wurtzite gallium(III) nitride in P6₃mc, ruthenium dopant on a gallium site (RuGa), charge -1, spin 2, about Cs symmetry, nucleus: Ga with 4 N at 1.90 to 1.97 Å, 3.16 Å from the atom with the most spin, mean of 2 alike / hybrid DFT (HSE06) (remark: the ground state is unsure; the isotropic part lacks core polarization) / principal ⁶⁹Ga hyperfine value (smallest in size): 6.68 MHz / principal ⁶⁹Ga hyperfine value (middle in size): 7.90 MHz / principal ⁶⁹Ga hyperfine value (largest in size): 9.34 MHz